Calculated properties

## δ-Cr, substitutional vanadium atom (14-fold site), 1 out of 32
DFT-PBEsol results
density of electronic states g(E) within roughly 0.4 eV on either side of the Fermi level: 0.795 states/eV per atom

## RhPtPd6 [P4/mmm], neutral Rh vacancy, 32-atom cell, from the pure elements
DFT-HSE06 results
remark: doubtful: it includes the strain energy of another functional's geometry
defect formation energy: 1.11 eV

## N2Ti2WZr(010) surface [No. 38], t_film = 6.9 Å
MS0 results
vacuum work function: 3.65 eV

## Cd5Hg2Se7 [No. 1], point defect Hg_i[0], 28-atom cell, μi = μi(pure element)
WC results
remark: doubtful: it includes the strain energy of another functional's geometry
defect formation energy: 1.70 eV

## Cr2AlB2 [Cmmm]
DFT-PBEsol results
density of electronic states g(E) within roughly 0.4 eV on either side of the Fermi level: 0.556 states/eV per atom

## K2Sc2As2O [I4/mmm], neutral As interstitial, 35-atom cell
DFT-r2SCAN results
largest displacement of a host atom: 1.222 Å

## K2ScTlCl6 [R3], Ba substituting for K (site 1 of 2), 1 in 8
DFT-PBEsol results
net spin magnetic moment per cell: 1 Bohr magnetons
largest local magnetic moment (spin contribution): 0.179 Bohr magnetons

## AlC2SnTi4 [No. 187], point defect Ti_Sn[0], cell size N_atoms = 32
rev-vdW-DF2 results
density of electronic states g(E) within roughly 0.4 eV on either side of the Fermi level: 0.572 states/eV per atom